DFT (PBE) gives V2HF (P-4m2) a net moment of 0.6 μB/atom.
DFT (PBE) predicts that IrCo2 (P-3m1) (+2.4% uniaxial strain along [0001]) (remark: not the ground state) has a net moment of 1.2 μB/atom.